Calculated properties

r2SCAN meta-GGA predicts that Au1 Ga1 Mg1 in P6̄2m, No. 189 (r2SCAN structure) has a mean Fermi velocity of 10.1 ×10⁵ m/s. r²SCAN+rVV10 gives wurtzite Al0.75Sc0.25N with Zn on 8.33% of the cation sites and O on 8.33% of the anion sites (stress-free, one quasi-random Al32Sc12Zn4N44O4 cell, uniform polarization reversal through the layered hexagonal structure) (remark: this method missed its lab check; real films switch at far lower fields) an intrinsic coercive field from the path's steepest slope (forward) of 17.6 MV/cm and an intrinsic coercive field from the path's steepest slope (backward) of 16.2 MV/cm. r²SCAN on r²SCAN+rVV10 geometries predicts that 2H-WS2 (P63/mmc) with P on 1% of the S sites (3.7×10²⁰ cm⁻³) (bulk layered crystal, periodic array of neutral dopants, at the undoped r2SCAN+rVV10 lattice, no spin-orbit coupling) (remark: the same calculation in HSE06 missed its lab check) has a calculated change in the band gap (undoped host with as many holes in jellium) of 0.005 eV, an optical effective mass (undoped host with as many holes in jellium) of 0.713 m_e and a unscreened plasma energy (undoped host with as many holes in jellium) of 0.843 eV. harmonic transition-state theory on optB88-vdW//rev-vdW-DF2 gives the reaction H2O* → OH* + H* on Pt(111) (remark: the same calculation in rev-vdW-DF2 missed its lab check on barriers) a log10 of the forward rate constant in s⁻¹ (200 °C) of 3.3, a log10 of the forward rate constant in s⁻¹ (300 °C) of 4.7, a log10 of the forward rate constant in s⁻¹ (400 °C) of 5.7, a log10 of the backward rate constant in s⁻¹ (300 °C, per site at unit coverages) of 10.9 and a log10 of the reaction probability per collision from the gas (300 °C) of -6.8. r2SCAN meta-GGA gives Cu solute at the (101̄2)[12̄10] symmetrical tilt grain boundary in hcp Ru (substituting for Ru 2.9 Å from the boundary plane, one solute atom per 0.69 nm²) (remark: this method missed its lab check) a segregation energy from a substitutional site in bulk Ru (negative if bound) of -0.17 eV. LAK on r²SCAN geometries predicts that an O vacancy (charge +1; the missing O was bonded to 2 Ga and 1 Zn; nearest metals Ga at 1.7 Å, Ga at 1.9 Å, Zn at 2.3 Å, Ga at 3.6 Å and In at 3.8 Å) in amorphous InGaZnO4 of low density (4.75 g/cm³) (remark: not checked against measurements; a learned potential made the glass; this form is never the stable one in HSE06) has a standard deviation of the whole ESR pattern from In, Ga and H hyperfine splittings of 51.2 mT, a standard deviation of the whole ESR pattern from In, Ga and H hyperfine splittings (without the nucleus that adds most) of 31.0 mT and a participation ratio of the spin (as a share of a cell of about 170 atoms) of 0.058. r²SCAN+rVV10 with HSE06 band edges predicts that a H-for-Se substitution (H_Se) in α-GeSe in Pnma, No. 62 (remark: this method missed its lab check on levels) has a zero phonon line (electron capture at charge 0) of 0.74 eV and a relaxation energy (electron capture at charge 0) of 0.76 eV. ωB97M-V//ωB97X-D3(BJ) predicts that the gas-phase dissociation GeMeI → GeMe + I (remark: not checked against measurements) has a bond dissociation energy at 0 K of 2.79 eV. detailed balance with unit sticking on r²SCAN+rVV10//rev-vdW-DF2 gives CH₃CH₂OH on Rh(111) (remark: the same calculation in rev-vdW-DF2 missed its lab check on binding energies; the slab's lower magnetic state isn't used) a log10 of the desorption rate constant in s⁻¹ (200 °C) of 6.8, a log10 of the desorption rate constant in s⁻¹ (300 °C) of 8.4 and a log10 of the desorption rate constant in s⁻¹ (400 °C) of 9.5. rev-vdW-DF2//r²SCAN+rVV10 predicts that CH4 adsorbed on amorphous SiO2 with 4.1 Si-CH3 per nm² (coverage 0.69 per nm², intact) (remark: not checked against measurements; one small patch, and a learned potential made the glass) has an adsorption energy (negative if bound) of -0.21 eV. r2SCAN meta-GGA predicts that an In atom (bonded to 5 O; 3.52 Å from the defect) at an O vacancy holding one H (charge -1; as H on metal; the missing O was bonded to 3 In; nearest metals In at 1.5 Å, In at 2.2 Å, Ga at 2.5 Å, In at 2.7 Å and In at 3.5 Å) in amorphous phase of In-Ga-Zn-O with 3:1:2 cation stoichiometry (remark: such values missed their lab check, which had only other elements; a learned potential made the glass; it may ionize in a larger cell; metals trap two of the electrons, and in HSE06 such forms are almost never as stable as charge +1; includes a lasting rearrangement of the glass) has a quadrupole coupling C_Q of ¹¹⁵In of -171 MHz and a field-gradient asymmetry η of 0.89. r2SCAN meta-GGA predicts that an O atom (bonded to 1 In and 2 Ga; 3.03 Å from the defect) at an O vacancy (charge 0; the missing O was bonded to 1 In, 2 Ga and 1 Zn; nearest metals Ga at 1.6 Å, In at 1.6 Å, Zn at 1.9 Å, Ga at 3.2 Å and Ga at 3.2 Å) in amorphous phase of In-Ga-Zn-O with 1:2:1 cation stoichiometry (remark: not checked against measurements; a learned potential made the glass; includes a lasting rearrangement of the glass; with the core hole its sign may differ) has an initial-state O 1s binding-energy shift (relative to its element's mean in the defect-free film) of -0.27 eV and an initial-state O 1s binding-energy shift (relative to the same atom without the defect) of -0.13 eV. r²SCAN+rVV10 gives monoclinic (P21/c) Hf0.5Zr0.5O2 with Sr on 9.38% of the cation sites and compensating vacancies on 4.69% of the O sites (stress-free, one quasi-random Zr15Hf14Sr3O61 cell) an effective coordination number of Sr of 6.3, a mean bond length of Sr of 2.442 Å, an effective coordination number of Hf of 6.4, a mean bond length of Hf of 2.113 Å, an effective coordination number of Zr of 6.4 and a mean bond length of Zr of 2.135 Å. r2SCAN meta-GGA predicts that interstitial O₂ in a-Ga₂O₃ (mean over sites beside voids) (remark: a learned potential made the glass; not checked against measurements, and a related check on crystals missed) has a transition level below conduction band (0/-2) of 0.80 eV, a transition level below conduction band (0/-1) of 0.68 eV and a transition level below conduction band (-1/-2) of 0.92 eV. transition-state theory on optB88-vdW//r²SCAN+rVV10 predicts that tricarbonyl(cycloheptatriene)molybdenum adsorbed on AlN(0001), with NH2 on three in four of the top Al atoms and NH3 on the rest (1.00 nm² cell) (remark: not checked against measurements; the polar slab has an unscreened field) has a Arrhenius activation energy of molecular desorption (250 °C) of 0.71 eV, a log10 of the rate constant of molecular desorption in s⁻¹ (150 °C) of 9.2, a log10 of the rate constant of molecular desorption in s⁻¹ (250 °C) of 10.9, a log10 of the rate constant of molecular desorption in s⁻¹ (350 °C) of 12.0 and a log10 of the rate constant of molecular desorption in s⁻¹ (450 °C) of 12.7. PBE0-D3(BJ)//ωB97X-D3(BJ) predicts that the gas-phase dissociative electron attachment e⁻ + AlMeCl → AlCl + CH3⁻ (remark: not checked against measurements) has a thermochemical threshold energy at 0 K of 1.64 eV.